Q: What does LDA give for InPdF6 (C2/m, monoclinic) (remark: doubtful: the average over energy may be far from the value at the Fermi level itself, and can even change the other way)?
A: The electronic density of states near the Fermi level (within about 0.2 eV) is 0.646 states/eV per atom.

Q: What does r2SCAN+SOC give for NbPbS3 (Pm-3m, cubic)?
A: The electronic density of states near the Fermi level (within about 0.2 eV) is 0.501 states/eV per atom.

Task: estimate the GAM result for RhTa3 (Cmcm, orthorhombic).
Answer: electronic density of states near the Fermi level (within about 0.2 eV) 0.888 states/eV per atom

Q: What does GGA-PBEsol give for Al2Ni2PtIrTi2 (P-4m2, tetragonal)?
A: The electronic density of states near the Fermi level (within about 0.2 eV) is 0.827 states/eV per atom.

Q: What does LDA give for Ga3Ba4Si (Pmm2, orthorhombic)?
A: The electronic density of states near the Fermi level (within about 0.2 eV) is 1.063 states/eV per atom.

Q: What does r²SCAN give for Hf2CoSi2 (C2/m) (+1.5% biaxial strain in the (001) plane)?
A: The electronic density of states near the Fermi level (within about 0.2 eV) is 0.619 states/eV per atom and the mean in-plane stress (negative in compression) is 5.337 GPa.

Task: estimate the r²SCAN result for ZnCeGe (P63/mmc, hexagonal).
Answer: electronic density of states near the Fermi level (within about 0.2 eV) 0.718 states/eV per atom, DOS spin polarization near EF 1.07 % and maximum site-projected spin moment 1.134 μB

Q: What does HSE give for Y3PSb2 (P-3m1, trigonal) ((0001) plane strained biaxially by +1.5%)?
A: The electronic density of states near the Fermi level (within about 0.2 eV) is 0.099 states/eV per atom, the ΔE vs. the undeformed cell is 4.120 meV atom⁻¹ and the mean in-plane stress (negative in compression) is 1.666 GPa.

Q: What does r²SCAN give for NiV8 (I4/mmm, tetragonal)?
A: The electronic density of states near the Fermi level (within about 0.2 eV) is 0.975 states/eV per atom.

Q: What does HSE give for Ir6WTi (P-6m2, hexagonal)?
A: The electronic density of states near the Fermi level (within about 0.2 eV) is 0.279 states/eV per atom, the modulus of rigidity (Hill average) is 224.2 GPa, the Young's modulus (Voigt–Reuss–Hill average) is 559.4 GPa, the second-order elastic constant C11 is 692.7 GPa, the second-order elastic constant C12 is 213.8 GPa and the second-order elastic constant C13 is 190.1 GPa.

Q: What does r²SCAN give for Al2Ca (R-3m, rhombohedral) (same cell size and shape as CaSn2)?
A: The electronic density of states near the Fermi level (within about 0.2 eV) is 0.939 states/eV per atom and the average vF is 4.286 10⁵ m/s.

Task: estimate the r²SCAN result for CoRu4Zr5 (P4/mmm, tetragonal) (remark: doubtful).
Answer: electronic density of states near the Fermi level (within about 0.2 eV) 0.423 states/eV per atom

Task: estimate the rev-vdW-DF2 result for W2MoSe3Te3 (P3m1, trigonal).
Answer: electronic density of states near the Fermi level (within about 0.2 eV) 0.364 states/eV per atom

Task: estimate the GGA-PBEsol result for Rh8Ge (I4/mmm).
Answer: electronic density of states near the Fermi level (within about 0.2 eV) 1.464 states/eV per atom, modulus of rigidity (Hill average) 105.2 GPa, Young's modulus (Voigt–Reuss–Hill average) 279.9 GPa, second-order elastic constant C11 450.0 GPa, second-order elastic constant C12 160.5 GPa and second-order elastic constant C13 215.8 GPa

Task: estimate the r²SCAN result for Al2La6NO (Fm-3m, cubic) ((110) plane strained biaxially by -2%) (remark: doubtful).
Answer: electronic density of states near the Fermi level (within about 0.2 eV) 0.400 states/eV per atom

Task: estimate the WC result for Pt2CuAl (P2/m).
Answer: electronic density of states near the Fermi level (within about 0.2 eV) 0.501 states/eV per atom and average vF 4.951 10⁵ m/s